DFT results

- CaV2O5 in Pmmn: r²SCAN (remark: not the ground state) highest spin moment of any atom 1.005 Bohr magnetons
- Cs2HfBrI5 in I4mm, tetragonal, neutral point defect H_i, 36-atom cell: GGA-PBEsol highest spin moment of any atom 0.183 Bohr magnetons
- MnRhP in Pnma, orthorhombic, (010) slab, 5.4 Å film: HSE (remark: doubtful: the result may owe much to the strain of another method's geometry) highest spin moment of any atom 3.996 Bohr magnetons
- Rb2NaMnF6, (100) surface slab, about 12 Å thick, with Br for the outermost F: HSE12 highest spin moment of any atom 4.080 Bohr magnetons